Computed values

tetragonal K1 Lu1 Te4 (space group P4/nbm, tetragonal)
functional: PET-OMat-S (machine-learned potential)
elastic stiffness coefficient c44: 9.00 GPa
Poisson's ratio (Hill): 0.260
longitudinal wave velocity of the polycrystalline aggregate: 2.819 km/s
polycrystalline transverse sound velocity: 1.606 km/s
Θ_D (elastic): 163.7 K

trigonal C3 Cr1 Ta3 W2 (space group P3m1, trigonal)
functional: MACE-MPA-0 (machine-learned potential)
elastic stiffness coefficient c44: 95.94 GPa
Poisson's ratio (Hill): 0.319
longitudinal wave velocity of the polycrystalline aggregate: 5.535 km/s
polycrystalline transverse sound velocity: 2.855 km/s
Θ_D (elastic): 407.4 K

tetragonal Fe4 Ge2 Ir1 Ni1 (space group P4̄m2, tetragonal)
functional: MACE-MPA-0 (machine-learned potential)
remark: doubtful: it relaxed to a cell whose proportions differ from the given one's by over 8%
elastic stiffness coefficient c44: 97.96 GPa
Poisson's ratio (Hill): 0.370
longitudinal wave velocity of the polycrystalline aggregate: 5.021 km/s
polycrystalline transverse sound velocity: 2.278 km/s
Θ_D (elastic): 328.5 K

rhombohedral Mg2 Mn2 S3 Te1 (space group R3m, rhombohedral)
functional: PBEsol
elastic stiffness coefficient c44: 10.60 GPa
maximum atom-resolved spin moment: 4.329 μ_B
Poisson's ratio (Hill): 0.378
longitudinal wave velocity of the polycrystalline aggregate: 4.728 km/s
polycrystalline transverse sound velocity: 2.094 km/s
Θ_D (elastic): 243.3 K

hexagonal Pd1 Sb1 Sr1 (space group P6₃/mmc, hexagonal)
functional: SevenNet-0 (machine-learned potential)
elastic stiffness coefficient c44: 15.27 GPa
Poisson's ratio (Hill): 0.347
longitudinal wave velocity of the polycrystalline aggregate: 3.542 km/s
polycrystalline transverse sound velocity: 1.713 km/s
Θ_D (elastic): 189.4 K

rhombohedral ordered Sn₃.₅Si₀.₅Pb₃ (space group R3m, rhombohedral)
functional: PET-MAD-S 1.6 (machine-learned potential)
elastic stiffness coefficient c44: 13.56 GPa
Poisson's ratio (Hill): 0.321
longitudinal wave velocity of the polycrystalline aggregate: 2.929 km/s
polycrystalline transverse sound velocity: 1.503 km/s
Θ_D (elastic): 150.7 K

trigonal Al3 S1 Se2 (space group P3m1, trigonal)
functional: PET-OMat-S+D3(BJ) (machine-learned potential)
elastic stiffness coefficient c44: 9.00 GPa
Poisson's ratio (Hill): 0.248

tetragonal Si1 Ti2 (space group I4/mcm, tetragonal), on the lattice of Ti2Ge
functional: PET-OMat-S (machine-learned potential)
elastic stiffness coefficient c44: 103.6 GPa
Poisson's ratio (Hill): 0.209
longitudinal wave velocity of the polycrystalline aggregate: 7.290 km/s
polycrystalline transverse sound velocity: 4.420 km/s
Θ_D (elastic): 572.4 K